Relaxed structures from a DFT study of one Ar atom in amorphous MgSiO3

They can include metastable forms, forms that only their symmetry keeps from distorting, and reference structures, such as a clean host or a free molecule. Many lattices were held, and may come from another functional. Learned potentials proposed many of the starting structures, and made any amorphous part.

A cell of the film with one added Ar (1 Ar, 22 Mg, 66 O and 22 Si atoms), relaxed in r2SCAN+rVV10:
111
Lattice="10.7561 0.1257 0.0137 0.1298 10.3832 -0.0015 0.0149 -0.0078 11.4835" pbc="T T T"
Si 7.673 3.843 0.103
O 2.918 7.856 0.149
O 7.128 5.33 0.176
O 1.202 2.622 0.358
O 3.732 3.637 0.534
O 8.208 7.952 0.529
O 8.581 0.269 0.675
Mg 4.348 9.126 0.706
Mg 10.335 4.851 0.753
Mg 5.115 5.115 0.764
O 8.989 3.445 0.906
O 6.471 3.058 1.014
Mg 1.385 7.079 0.982
Si 2.22 3.631 1.139
O 1.512 5.103 1.124
O 10.676 8.892 1.091
O 4.418 0.713 1.186
Mg 7.11 9.422 1.272
O 5.719 7.929 1.685
Si 9.878 10.233 1.701
O 10.739 0.963 2.252
O 4.393 5.764 2.532
Mg 9.691 2.617 2.584
Si 4.911 1 2.686
O 2.193 3.149 2.714
Si 6.794 3.107 2.65
O 6.193 0.084 2.943
O 9.918 4.732 2.908
Si 4.96 7.266 2.94
O 7.158 4.678 3.02
O 8.981 9.618 2.992
O 5.271 2.61 3.091
O 3.746 8.461 3.123
O 7.917 2.178 3.272
O 8.596 6.999 3.342
Ar 1.654 6.795 3.393
Mg 1.487 1.286 3.491
Si 8.582 5.39 3.542
O 3.624 0.726 3.644
Mg 3.877 4.103 3.627
Si 8.916 8.409 4.105
Mg 0.856 4.2 4.155
O 5.733 7.143 4.333
Si 3.427 9.587 4.283
Mg 7.503 0.528 4.377
O 10.704 2.558 4.366
O 1.866 9.907 4.506
O 10.388 8.323 4.781
O 2.511 4.058 5.092
O 8.332 5.14 5.154
O 7.864 8.968 5.164
O 4.968 4.247 5.372
Mg 6.293 5.583 5.352
O 10.822 5.707 5.385
O 4.359 9.392 5.559
Mg 6.063 8.457 5.811
Si 10.226 2.307 5.923
Si 0.159 7.147 5.9
O 6.4 0.725 6.028
O 8.749 1.572 5.956
Si 3.638 3.896 6.251
O 1.636 7.618 6.285
Mg 1.242 9.728 6.351
O 0.61 1.268 6.543
Si 9.431 5.244 6.456
O 10.137 3.747 6.664
Mg 4.579 0.547 6.823
O 3.653 2.368 6.848
O 6.512 6.83 6.831
O 9.642 6.948 6.909
Si 7.521 1.256 7.076
O 3.312 4.919 7.481
O 10.56 9.371 7.63
Mg 2.006 1.763 7.723
O 6.898 2.628 7.698
O 8.376 5.092 7.7
O 2.85 10.274 7.676
Mg 2.535 6.688 7.758
Mg 8.646 8.735 8.045
Si 7.189 6.132 8.118
O 8.076 0.291 8.237
O 5.587 9.782 8.224
O 6.163 5.025 8.729
O 0.868 7.213 8.794
Si 6.408 3.44 8.998
O 3.534 7.973 9.047
Si 0.37 8.724 9.015
O 7.659 7.296 9.124
Si 3.051 9.584 9.121
O 1.842 2.782 9.312
Mg 3.366 4.04 9.281
O 4.975 3.042 9.617
Mg 0.604 5.699 9.839
O 1.552 9.556 9.752
Si 5.702 10.095 9.783
O 2.576 5.719 9.942
O 10.309 1.574 10.019
O 9.798 8.843 10.019
O 7.642 3.205 10.093
Mg 8.457 1.05 10.189
O 4.021 10.398 10.152
Si 0.527 2.65 10.303
O 10.555 4.235 10.331
O 6.392 0.957 10.376
Si 3.521 6.951 10.402
O 4.932 6.364 10.791
Mg 6.768 7.143 10.936
O 5.945 8.956 10.911
Mg 4.887 2.027 11.282
O 10.519 6.697 11.438
Si 9.683 8.089 11.477

A cell of the film with one added Ar (1 Ar, 22 Mg, 66 O and 22 Si atoms), relaxed in r2SCAN+rVV10:
111
Lattice="10.7561 0.1257 0.0137 0.1298 10.3832 -0.0015 0.0149 -0.0078 11.4835" pbc="T T T"
Si 7.634 3.902 0.107
O 7.051 5.375 0.1
O 10.518 6.689 0.2
Si 9.639 8.058 0.205
O 3.652 3.618 0.34
O 2.764 7.754 0.295
O 1.178 2.512 0.395
O 8.119 7.866 0.607
Mg 4.24 9.136 0.558
Mg 5.041 5.116 0.669
O 8.412 0.254 0.82
Mg 10.333 4.833 0.835
O 8.918 3.493 0.943
O 6.396 3.151 1.013
O 4.515 0.725 1.069
Si 2.229 3.503 1.141
O 10.529 8.891 1.341
Mg 6.973 9.344 1.292
O 1.475 4.936 1.363
Mg 1.478 6.944 1.629
O 5.471 8.001 1.712
Si 9.721 10.238 1.846
O 10.602 0.976 2.352
O 4.324 5.665 2.464
Si 4.858 0.94 2.624
Mg 9.623 2.645 2.622
O 2.358 2.965 2.679
Si 6.706 3.124 2.655
O 9.82 4.773 2.915
Si 4.782 7.188 2.923
O 6.251 10.42 3
O 5.204 2.558 3.087
O 7.065 4.689 3.137
O 7.841 2.196 3.24
O 8.873 9.645 3.2
O 3.465 8.186 3.267
O 3.494 0.538 3.414
Mg 1.462 1.257 3.484
Si 8.522 5.369 3.637
O 1.203 6.51 3.557
Mg 3.843 4.059 3.652
O 8.491 6.994 3.668
Mg 0.961 4.436 3.805
O 10.751 2.685 4.335
O 5.669 7.029 4.258
Si 8.89 8.448 4.322
Si 3.329 9.491 4.259
Mg 7.423 0.598 4.392
O 1.801 9.881 4.558
O 2.403 4.063 5.034
Si 0.769 7.011 5.01
O 10.37 8.317 4.954
O 8.399 4.871 5.224
Mg 6.273 5.462 5.3
O 7.892 9.095 5.428
O 4.443 9.454 5.407
O 4.836 4.253 5.471
O 10.777 5.771 5.611
Mg 6.058 8.37 5.612
O 8.707 1.665 5.804
Si 10.252 2.243 5.825
O 6.326 1.018 6.032
O 1.755 7.555 6.142
Si 3.45 3.824 6.254
Mg 0.967 9.519 6.312
Si 9.591 5 6.387
O 0.515 1.099 6.464
O 7.015 6.809 6.532
Mg 4.537 0.498 6.775
O 3.51 2.264 6.757
O 10.164 3.562 6.788
Si 7.494 1.593 6.985
Ar 4.452 6.993 6.998
O 7.046 3.064 7.542
O 2.985 4.721 7.536
O 2.811 10.157 7.609
Mg 1.899 1.627 7.68
O 9.051 5.711 7.71
Mg 8.243 9.216 7.715
O 10.233 9.308 7.665
Mg 2.171 6.523 7.785
Si 7.575 6.398 7.976
O 5.7 9.717 8.143
O 8.028 0.705 8.2
O 6.632 5.294 8.706
O 0.591 7.164 8.751
Si 6.525 3.691 8.946
O 7.696 7.663 8.936
Si 10.845 8.799 9.054
Si 2.853 9.519 9.084
O 3.259 7.923 9.153
O 1.786 2.59 9.335
Mg 3.21 3.968 9.373
O 5.068 3.346 9.524
O 1.336 9.575 9.623
Si 5.631 10.06 9.709
O 2.404 5.668 9.987
Mg 0.453 5.776 9.992
O 10.188 1.566 10.126
O 7.642 3.235 10.099
O 3.934 10.291 10.053
O 6.26 0.99 10.245
Mg 8.344 1.098 10.229
O 9.755 8.832 10.26
Si 0.483 2.579 10.352
O 10.594 4.209 10.412
Si 3.319 6.907 10.485
O 4.809 6.396 10.729
Mg 6.739 7.163 10.758
O 5.921 8.962 10.869
Mg 4.933 2.114 11.187

A cell of the film (22 Mg, 66 O and 22 Si atoms), relaxed in r2SCAN+rVV10:
110
Lattice="10.7561 0.1257 0.0137 0.1298 10.3832 -0.0015 0.0149 -0.0078 11.4835" pbc="T T T"
O 10.409 6.691 0.125
Si 7.708 3.879 0.166
O 7.128 5.357 0.186
O 2.887 7.718 0.241
Si 9.648 8.093 0.202
O 1.301 2.466 0.35
O 3.761 3.596 0.531
Mg 4.254 9.166 0.528
O 8.115 7.962 0.606
Mg 5.107 5.112 0.694
O 8.375 0.346 0.879
Mg 10.345 4.926 0.884
O 6.462 3.109 1.044
O 9.002 3.494 0.993
O 4.527 0.703 1.094
Si 2.25 3.51 1.14
O 1.541 4.976 1.21
O 10.481 8.972 1.327
Mg 6.962 9.413 1.282
O 5.493 8.067 1.75
Mg 2.17 6.728 1.895
Si 9.689 10.28 1.885
O 10.565 1.023 2.403
O 4.174 5.815 2.439
Si 4.847 0.951 2.649
Mg 9.598 2.685 2.693
O 2.225 3.049 2.723
Si 6.684 3.13 2.691
O 9.804 4.807 2.974
Si 4.793 7.282 2.956
O 6.239 10.449 3.05
O 5.165 2.578 3.07
O 7.011 4.723 3.103
O 3.419 8.246 3.23
O 7.818 2.247 3.338
O 8.86 9.689 3.284
O 3.474 0.584 3.447
Mg 1.408 1.296 3.514
Mg 3.77 4.057 3.636
Si 8.464 5.413 3.608
O 8.427 7.032 3.603
O 1.347 6.376 3.652
Mg 0.903 4.376 3.987
O 5.607 7.08 4.316
Si 8.882 8.427 4.341
Si 3.283 9.533 4.272
Mg 7.423 0.596 4.425
O 10.7 2.709 4.421
O 1.761 9.929 4.577
O 10.392 8.242 4.896
Si 0.812 6.973 5.039
O 2.408 3.972 5.127
O 8.304 4.982 5.212
O 4.875 4.165 5.338
Mg 6.189 5.495 5.317
O 4.367 9.441 5.443
O 7.895 8.937 5.534
O 10.778 5.741 5.635
Mg 5.942 8.362 5.815
O 8.693 1.614 5.864
Si 10.201 2.272 5.912
O 6.324 0.963 6.064
O 1.811 7.563 6.141
Si 3.558 3.832 6.258
Si 9.502 5.073 6.374
Mg 1.031 9.558 6.362
O 0.506 1.162 6.542
Mg 4.527 0.512 6.798
O 9.993 3.617 6.831
O 6.473 6.73 6.761
O 3.588 2.319 6.897
Si 7.479 1.529 7.042
O 3.301 4.887 7.47
O 7.018 2.99 7.618
O 8.901 5.94 7.555
O 2.801 10.169 7.613
Mg 1.926 1.641 7.718
Mg 8.379 9.162 7.744
O 10.341 9.262 7.674
Mg 2.357 6.585 7.771
Si 7.395 6.424 8.033
O 5.642 9.717 8.131
O 8.045 0.633 8.236
O 0.69 7.099 8.763
O 6.744 5.222 8.877
O 7.623 7.707 8.944
Si 6.576 3.628 9.042
O 3.424 7.883 9.046
Si 0.168 8.601 9.058
Si 2.924 9.475 9.062
Mg 3.314 3.975 9.236
O 1.821 2.692 9.295
O 5.11 3.335 9.627
O 1.43 9.466 9.657
Si 5.652 10.05 9.702
O 2.561 5.643 9.942
O 10.263 1.581 10.092
Mg 0.626 5.778 10.105
O 3.952 10.272 10.06
O 6.281 0.977 10.242
O 7.705 3.17 10.175
O 9.781 8.849 10.226
Mg 8.415 1.073 10.261
Si 0.538 2.613 10.349
Si 3.466 6.888 10.43
O 10.643 4.227 10.457
O 4.938 6.373 10.734
Mg 6.809 7.168 10.81
O 5.926 8.957 10.87
Mg 4.981 2.108 11.245

A cell of the film with one added Ar (1 Ar, 22 Mg, 66 O and 22 Si atoms), relaxed in r2SCAN+rVV10:
111
Lattice="11.0697 0.0498 -0.2402 0.0498 10.888 -0.0206 -0.242 -0.0206 10.9613" pbc="T T T"
Mg 5.996 3.368 0.008
O 6.995 1.648 0.057
O 5.075 10.666 0.155
O 4.434 4.824 0.286
Si 9.044 9.845 0.393
O 9.844 0.32 0.531
Si 3.245 3.775 0.479
O 1.889 0.011 0.562
Mg 8.769 2.048 0.76
Si 7.375 5.584 0.914
O 4.079 2.512 1.104
Mg 3.631 0.614 1.233
Mg 10.067 4.826 1.276
O 8.775 6.273 1.256
O 7.301 4.057 1.491
O 2.083 4.2 1.536
O 6.242 6.638 1.512
Mg 10.121 7.67 1.685
Mg 0.463 10.858 1.746
O 8.748 9.132 1.792
O 0.322 6.127 1.962
Mg 6.958 8.447 2.285
O 0.585 8.942 2.425
Si 1.675 5.456 2.521
O 8.293 1.428 2.59
O 2.899 6.501 2.561
Mg 2.722 8.422 2.62
O 3.468 10.279 2.664
O 6.254 10.431 2.807
O 10.041 3.705 2.852
Mg 4.846 6.342 2.928
O 4.915 8.298 2.891
Mg 4.328 2.866 3.204
Mg 7.962 3.426 3.345
Si 7.006 0.899 3.371
Si 4.814 9.819 3.42
O 2.729 1.893 3.546
O 6.032 2.13 3.543
O 0.683 0.142 3.811
O 4.834 4.586 3.883
O 7.965 8.075 3.95
O 1.272 4.794 3.957
Si 0.633 9.372 4.002
O 8.083 5.247 4.151
Si -0.074 3.91 4.369
Si 1.635 1.362 4.535
Si 7.631 6.683 4.633
O 1.995 8.67 4.57
O 5.996 6.634 4.726
O 10.537 8.85 4.707
O 7.469 0.332 4.89
O 0.553 2.502 4.966
O 4.686 10.039 4.989
Mg 8.719 9.556 5.132
O 8.492 2.747 5.237
Si 5.284 5.237 5.298
O 10.43 4.668 5.476
O 3.925 5.945 5.858
O 2.083 0.684 5.958
Si 8.326 1.345 5.953
Mg 0.751 7.646 6.043
Mg 3.013 9.7 6.003
Mg 8.483 4.519 6.071
O 9.598 0.381 6.209
O 8.243 6.757 6.211
O 6.244 4.532 6.365
Mg 5.757 10.371 6.542
O 7.331 9.192 6.59
O 4.797 1.363 6.926
O 1.504 6.131 6.924
Mg 0.754 4.215 6.984
O 1.333 9.261 7.047
Mg 0.337 0.49 7.115
Si 3.001 5.554 7.114
O 2.805 3.967 7.238
O 7.394 1.508 7.291
Si 7.504 7.771 7.277
Mg 2.988 1.962 7.421
O 4.306 9.042 7.457
O 6.117 7.016 7.695
O 0.976 2.29 7.826
Si 5.934 1.743 8.005
O 8.477 4.506 8.121
Mg 6.519 4.805 8.337
Si 4.716 7.687 8.263
O 3.783 6.33 8.353
O -0.134 7.904 8.622
O 8.34 7.876 8.631
Si 1.045 9.037 8.621
O 5.817 0.319 8.9
O 5.745 3.06 8.902
O -0.051 4.189 8.974
O 0.324 10.497 9.027
O 2.69 0.714 9.156
Si 0.935 2.94 9.321
Si 9.506 4.569 9.344
Si 9.713 7.622 9.388
Mg 3.931 9.936 9.472
O 2.275 8.901 9.577
O 4.933 8.136 9.786
O 9.779 6.097 9.87
Si 1.332 0.452 10.021
O 2.31 3.475 9.986
O 0.404 1.802 10.312
O 6.626 5.404 10.3
Si 6.186 0.222 10.512
Ar 1.684 6.377 10.451
O 7.41 9.979 10.56
O 9.305 3.674 10.682
Mg 4.936 6.48 10.745
O 9.779 8.624 10.671

A cell of the film with one added Ar (1 Ar, 22 Mg, 66 O and 22 Si atoms), relaxed in r2SCAN+rVV10:
111
Lattice="11.0697 0.0498 -0.2402 0.0498 10.888 -0.0206 -0.242 -0.0206 10.9613" pbc="T T T"
O 9.854 8.675 -0.174
O 6.88 1.69 0.102
O 4.459 4.712 0.059
O 4.917 10.744 0.142
Si 3.229 3.773 0.41
Si 8.957 9.932 0.521
O 9.774 0.396 0.587
O 1.855 0.019 0.715
Mg 8.661 2.17 0.75
Si 7.299 5.557 0.866
O 3.957 2.556 1.199
Mg 9.97 4.965 1.223
O 2.06 4.419 1.333
O 8.592 6.438 1.318
Mg 2.382 8.731 1.28
O 7.422 4.039 1.429
O 6.074 6.48 1.444
Mg 3.672 0.646 1.546
O 0.262 6.299 1.67
Mg 0.293 0.096 1.87
Mg 10.063 7.78 1.873
O 8.743 9.293 1.973
O 2.856 6.849 2.098
Si 1.67 5.738 2.235
Mg 7.224 8.047 2.198
O 0.606 8.996 2.382
O 8.215 1.506 2.534
O 3.42 9.857 2.487
O 5.721 0.101 2.723
O 10.147 3.817 2.785
Mg 4.707 6.618 2.914
O 5.502 8.414 2.938
Mg 4.419 2.967 3.228
Si 6.885 1.078 3.319
Si 4.786 9.772 3.335
Mg 8.074 3.407 3.359
O 3.058 1.594 3.559
O 6.201 2.461 3.736
O 1.307 5.135 3.73
O 0.815 0.145 3.801
O 4.639 4.79 3.83
O 8.284 7.801 3.863
Si 0.853 9.339 3.971
Si 0.133 4.053 4.221
O 8.136 5.109 4.237
Si 1.805 1.326 4.502
O 10.682 8.865 4.648
O 7.486 0.249 4.671
O 0.911 2.668 4.666
O 6.095 6.636 4.728
Si 7.726 6.561 4.677
O 2.089 8.687 4.752
Mg 8.804 9.467 4.891
O 4.622 10.039 4.909
O 8.645 2.636 5.28
Si 5.242 5.309 5.255
O 10.604 4.647 5.393
Si 8.32 1.194 5.827
O 3.953 6.078 5.92
O 2.022 0.694 6.003
Mg 8.667 4.415 6.048
Mg 0.908 7.728 6.083
Mg 3.082 9.746 6.094
O 9.579 0.231 6.156
O 6.133 4.502 6.304
O 8.32 6.674 6.253
Mg 5.894 10.43 6.271
O 7.359 9.111 6.351
O 4.613 1.237 6.988
O 7.117 1.221 6.957
Mg 0.797 4.278 7.026
O 1.547 6.176 7.021
Mg 0.326 0.349 7.178
O 2.822 3.994 7.221
Si 3.048 5.59 7.164
Si 7.587 7.796 7.209
O 1.454 9.2 7.353
Mg 2.892 1.97 7.476
O 4.327 9.026 7.502
O 6.224 7.044 7.724
Si 5.844 1.622 7.944
O 0.881 2.288 7.854
O 8.5 4.43 8.063
Mg 6.53 4.774 8.215
Si 4.811 7.693 8.277
O 3.873 6.318 8.425
O 8.473 8.114 8.506
O 5.833 2.994 8.771
Ar 8.987 1.291 8.918
Si 1.108 8.936 8.921
O 5.84 0.295 8.953
O -0.049 4.257 9.038
O -0.009 7.771 8.962
O 2.609 0.623 9.187
Si 0.879 2.947 9.348
Si 9.462 4.588 9.332
O 0.336 10.389 9.26
Si 9.651 7.672 9.489
Mg 3.934 9.918 9.476
O 4.974 8.144 9.81
O 2.314 3.417 9.912
O 9.528 6.123 9.88
O 2.245 8.763 10.048
Si 1.32 0.464 10.157
O 6.632 5.355 10.232
O 0.422 1.827 10.405
Si 6.073 0.255 10.59
O 9.287 3.712 10.678
Mg 4.845 6.422 10.653
Mg 5.779 3.394 10.792
O 7.283 10.004 10.759

A cell of the film with one added Ar (1 Ar, 22 Mg, 66 O and 22 Si atoms), relaxed in r2SCAN+rVV10:
111
Lattice="11.0697 0.0498 -0.2402 0.0498 10.888 -0.0206 -0.242 -0.0206 10.9613" pbc="T T T"
Mg 6.164 3.43 -0.12
Mg 4.934 6.328 -0.09
O 9.631 8.671 -0.084
O 4.487 4.477 0.028
Si 3.068 3.754 0.131
O 7.321 9.941 0.248
O 4.776 10.846 0.203
O 6.83 1.678 0.329
O 1.872 4.823 0.478
O 1.733 0.017 0.594
O 9.671 0.386 0.62
Si 8.879 9.9 0.713
Mg 8.653 2.141 0.901
Si 7.276 5.572 1.021
O 3.34 2.606 1.228
Mg 9.925 5.012 1.173
Mg 2.392 8.736 1.156
O 8.539 6.499 1.472
Mg 3.443 0.695 1.554
O 7.513 4.064 1.571
O 6.002 6.409 1.591
Mg 0.294 10.876 1.818
Si 1.728 5.689 1.856
O 2.924 6.807 1.854
O 0.225 6.266 1.978
Mg 7.167 8.118 2.212
O 8.822 9.351 2.221
O 0.677 8.948 2.288
Mg 9.992 7.715 2.46
O 3.349 9.867 2.464
O 8.166 1.526 2.742
O 10.279 3.724 2.677
O 5.693 0.115 2.859
O 5.431 8.442 2.944
O 1.833 4.464 2.966
Mg 4.633 6.64 2.991
Mg 4.145 3.068 3.178
Mg 8.286 3.427 3.438
Si 4.698 9.792 3.351
Si 6.751 1.209 3.454
O 3.074 1.481 3.608
O 6.009 2.596 3.69
O 0.832 0.025 3.834
Si 0.507 4 3.834
O 8.212 7.769 3.915
Si 0.909 9.193 3.89
O 4.385 4.806 3.958
O 8.257 5.086 4.408
O 10.651 8.63 4.378
Si 1.834 1.183 4.547
O 6.028 6.501 4.575
O 0.986 2.616 4.708
Si 7.649 6.517 4.703
O 2.096 8.445 4.676
O 7.261 0.455 4.92
Mg 8.845 9.466 4.854
O 4.485 9.933 4.947
O 0.399 5.088 5.017
Si 5.152 5.289 5.292
O 8.721 2.679 5.397
Mg 1.073 7.121 5.848
O 9.603 0.18 6.032
O 2.059 0.542 6.045
Si 8.365 1.233 5.963
O 4.037 6.172 6.112
Mg 8.059 4.286 6.243
Mg 3.003 9.43 6.157
Mg 5.853 10.456 6.159
O 7.932 6.671 6.301
Mg 1.203 3.977 6.439
O 6.074 4.517 6.368
O 7.324 9.185 6.431
O 3.209 3.781 7.008
Ar 10.288 6.294 6.96
Mg 0.303 0.374 7.133
O 4.919 1.139 7.079
O 1.736 5.826 7.219
Si 3.25 5.373 7.306
Si 7.504 7.867 7.304
O 1.395 8.73 7.281
O 7.526 1.379 7.364
Mg 3.104 1.836 7.537
O 0.892 2.347 7.601
O 4.214 8.895 7.677
O 6.216 7.125 7.974
Si 6.077 1.554 8.137
O 8.286 4.462 8.19
Mg 6.335 4.871 8.398
Si 4.753 7.612 8.495
O 8.567 8.068 8.489
O 4.067 6.054 8.607
O 10.841 4.219 8.809
O 5.872 2.96 8.889
Si 1.091 8.787 8.867
O 0.368 10.321 9.012
O 2.614 0.566 9.092
Si 0.794 2.943 9.115
O 6.008 0.247 9.16
Si 9.338 4.517 9.397
O 0.024 7.702 9.372
Mg 3.906 9.892 9.539
O 2.32 3.296 9.584
Si 9.586 7.624 9.654
Si 1.274 0.411 10.003
O 9.44 6.05 10.036
O 4.822 8.053 10.035
O 2.244 8.803 10.002
O 0.334 1.752 10.099
O 6.599 5.359 10.397
O 9.167 3.62 10.724
Si 6.007 0.249 10.812

A cell of the film (22 Mg, 66 O and 22 Si atoms), relaxed in r2SCAN+rVV10:
110
Lattice="11.0697 0.0498 -0.2402 0.0498 10.888 -0.0206 -0.242 -0.0206 10.9613" pbc="T T T"
O 6.975 1.649 0.048
Mg 5.995 3.383 -0.009
O 5.064 10.674 0.135
O 4.411 4.834 0.23
Si 3.229 3.788 0.433
Si 9.028 9.841 0.372
O 9.832 0.314 0.512
O 1.883 0.012 0.6
Mg 8.754 2.046 0.739
Si 7.368 5.588 0.922
O 4.052 2.537 1.098
Mg 10.096 4.855 1.198
Mg 3.637 0.63 1.251
O 8.769 6.272 1.271
O 2.042 4.256 1.438
O 7.285 4.057 1.488
O 6.232 6.639 1.522
Mg 10.102 7.691 1.677
O 0.344 6.195 1.82
O 8.722 9.142 1.775
Mg 0.431 10.873 1.766
Mg 6.947 8.459 2.297
Si 1.674 5.523 2.417
O 2.913 6.551 2.467
O 0.553 8.967 2.461
O 8.301 1.445 2.578
Mg 2.71 8.466 2.611
O 3.483 10.301 2.689
O 10.067 3.746 2.804
O 6.256 10.452 2.826
Mg 4.837 6.368 2.939
O 4.928 8.319 2.918
Mg 4.341 2.881 3.206
Mg 7.998 3.442 3.327
Si 7.022 0.917 3.378
Si 4.824 9.836 3.455
O 2.748 1.897 3.556
O 6.047 2.15 3.555
O 0.668 0.176 3.826
O 4.803 4.61 3.889
O 1.266 4.886 3.866
O 7.97 8.088 3.958
Si 0.623 9.401 4.034
O 8.081 5.258 4.14
Si -0.048 3.975 4.317
Si 1.64 1.387 4.544
Si 7.628 6.691 4.631
O 1.989 8.693 4.585
O 5.994 6.641 4.731
O 10.544 8.886 4.766
O 7.51 0.348 4.886
O 0.61 2.589 4.953
O 4.698 10.041 5.027
O 8.547 2.758 5.222
Mg 8.709 9.561 5.165
Si 5.282 5.243 5.304
O 10.449 4.723 5.428
O 3.939 5.95 5.902
O 2.065 0.673 5.96
Si 8.356 1.365 5.953
Mg 3.013 9.691 6.023
Mg 8.5 4.532 6.052
Mg 0.752 7.639 6.072
O 9.613 0.39 6.245
O 8.239 6.759 6.207
O 6.254 4.526 6.353
O 7.328 9.189 6.63
Mg 5.733 10.351 6.622
O 4.796 1.374 6.922
Mg 0.761 4.162 6.926
O 1.502 6.103 6.921
Si 2.995 5.535 7.139
O 1.372 9.221 7.127
Mg 0.357 0.399 7.165
O 2.804 3.943 7.228
O 7.405 1.56 7.272
Si 7.501 7.754 7.291
Mg 2.986 1.939 7.425
O 4.284 9.021 7.488
O 6.108 6.996 7.694
O 0.977 2.24 7.818
Si 5.943 1.767 7.986
O 8.476 4.524 8.104
Mg 6.52 4.819 8.33
Si 4.707 7.66 8.277
O 3.762 6.311 8.394
O -0.124 7.825 8.645
O 8.345 7.81 8.643
Si 1.071 8.938 8.7
O 5.845 0.331 8.866
O 5.744 3.076 8.893
O -0.063 4.158 8.934
O 0.338 10.401 9.104
O 2.665 0.627 9.166
Si 0.924 2.917 9.296
Si 9.506 4.545 9.324
Si 9.718 7.572 9.409
Mg 3.874 9.848 9.54
O 2.267 8.708 9.685
O 4.963 8.127 9.79
O 2.303 3.46 9.942
O 9.805 6.051 9.908
Si 1.312 0.429 10.054
O 0.396 1.786 10.302
O 6.626 5.411 10.306
Si 6.176 0.226 10.482
O 7.4 9.982 10.532
O 9.296 3.642 10.655
O 9.761 8.605 10.669
Mg 4.928 6.487 10.758
